Calculated properties

Crystal; Space group; Functional; Remark; Result; experimental value
potassium trimolybdate (K2Mo3O10); No. 15; G0W0 with the Bethe-Salpeter equation (from r²SCAN); -; "calculated optical band gap (G0W0-BSE) 3.64 eV; lowest direct exciton energy (G0W0+BSE) 3.65 eV; calculated excitonic binding energy entering the optical bandgap 2.10 eV"; -
HfTiO4; P21212; G0W0 with the Bethe-Salpeter equation (from r²SCAN); -; "calculated optical band gap (G0W0-BSE) 3.95 eV; lowest direct exciton energy (G0W0+BSE) 3.95 eV; calculated excitonic binding energy entering the optical bandgap 0.62 eV"; HfTiO4 (orthorhombic, Pbcn): optical gap 3.42 eV (nanostructure, nanocrystalline sputtered film, allowed indirect transition, optical transmission)
ZrSi2O6; C2/c; G0W0 with the Bethe-Salpeter equation (from r²SCAN); estimated for the indirect exciton, with the direct one at 6.66 eV; calculated optical band gap (G0W0-BSE) 6.54 eV; -
RbAlBr6; No. 1; G0W0 with the Bethe-Salpeter equation (from r²SCAN); -; "calculated optical band gap (G0W0-BSE) 2.66 eV; lowest direct exciton energy (G0W0+BSE) 2.70 eV; calculated excitonic binding energy entering the optical bandgap 2.01 eV"; -
SnGeO4; P-421m; G0W0 with the Wannier-Mott model (from r²SCAN); with the binding by the Wannier-Mott model; "calculated optical band gap (G0W0-BSE) 3.39 eV; lowest direct exciton energy (G0W0+BSE) 3.39 eV"; -
Zr3WN6; No. 206; G0W0 with the Wannier-Mott model (from r²SCAN); with the binding by the Wannier-Mott model; "calculated optical band gap (G0W0-BSE) 1.66 eV; lowest direct exciton energy (G0W0+BSE) 1.66 eV"; -
Mg2ZnP2; No. 156; G0W0 with the Wannier-Mott model (from r²SCAN); estimated for the indirect exciton, with the direct one at 2.36 eV, and with the binding by the Wannier-Mott model; calculated optical band gap (G0W0-BSE) 1.87 eV; -
AgAl5S8; No. 216; G0W0 with the Wannier-Mott model (from r²SCAN); with the binding by the Wannier-Mott model; "calculated optical band gap (G0W0-BSE) 2.79 eV; lowest direct exciton energy (G0W0+BSE) 2.83 eV"; -
Hg2Mo2O7; No. 13; G0W0 with the Bethe-Salpeter equation (from r²SCAN); estimated for the indirect exciton, with the direct one at 3.47 eV; calculated optical band gap (G0W0-BSE) 3.33 eV; -
KLiSi2O5; No. 4; G0W0 with the Bethe-Salpeter equation (from r²SCAN); -; "calculated optical band gap (G0W0-BSE) 7.15 eV; lowest direct exciton energy (G0W0+BSE) 7.25 eV; calculated excitonic binding energy entering the optical bandgap 1.18 eV"; -
K2HfO3; No. 193; G0W0 with the Bethe-Salpeter equation (from r²SCAN); -; "calculated optical band gap (G0W0-BSE) 5.78 eV; lowest direct exciton energy (G0W0+BSE) 5.78 eV; calculated excitonic binding energy entering the optical bandgap 0.72 eV"; -
Zn3Al2S6; No. 146; G0W0 with the Wannier-Mott model (from r²SCAN); with the binding by the Wannier-Mott model; "calculated optical band gap (G0W0-BSE) 4.08 eV; lowest direct exciton energy (G0W0+BSE) 4.08 eV"; -